DFT results

Compound  Case  Functional  Remark  Result
zinc substituting for aluminum near the interface of amorphous Al₂O₃ on amorphous In₃GaZn₂O₈  1.2 Å into the amorphous Al2O3 from interface 2, at a site bonded to 4 O, Fermi level at the VBM of amorphous In3GaZn2O8, against hcp Zn and fcc Al  HSE06  one site in one model; a hybrid's energy for a metal is a doubtful reference; not checked against measurements  formation energy, charge state +1 4.98 eV; formation energy, charge state 0 5.86 eV; formation energy, charge state -1 6.53 eV
amorphous oxide with a metal composition of In:Ga:Zn = 3:1:1  Zn atom (bonded to 4 O; 2.29 Å from the defect) at interstitial H (charge +1; as a hydroxyl; nearest metals Zn at 2.3 Å, In at 2.6 Å, In at 2.6 Å, In at 2.6 Å and In at 3.0 Å)  r2SCAN  not checked against measurements; a learned potential made the glass; the structure isn't a minimum in HSE06; includes a lasting rearrangement of the glass; without the cell's charged background, about 0.2 eV higher per unit of positive charge; with the core hole its sign may differ  initial-state Zn 1s core-level shift (CLS) from the mean Zn binding energy in the defect-free film 0.12 eV; initial-state Zn 1s core-level binding energy shift relative to the same atom in the defect-free structure -0.01 eV
O adsorbed on clean GaAs(110), coverage 13.3 nm⁻²  lateral cell area of 1.35 nm²  HSE06//r2SCAN+rVV10  a rebuilt layer, which a real surface needn't reach; r2SCAN+rVV10 missed its lab check on level shifts  E_vac(modified) − E_vac(unmodified), each relative to the potential deep in the slab 0.43 eV
monoclinic ZrO₂  Ir substitutional on Zr (Ir_{Zr}), net spin moment: 1 μB for charge -2, 0 μB for charge -3  r2SCAN  one charge is never the lowest (negative U); such values missed their lab check  structural relaxation energy of the q = -2 state from the atomic positions of the q = -3 state 0.77 eV; Huang–Rhys factor in charge state -2, starting from the geometry of charge state -3 18; effective phonon energy at charge -2, -2/-3 configuration coordinate 33 meV; structural relaxation energy of the q = -3 state from the atomic positions of the q = -2 state 0.75 eV; Huang–Rhys factor in charge state -3, starting from the geometry of charge state -2 17; effective phonon energy at charge -3, -2/-3 configuration coordinate 35 meV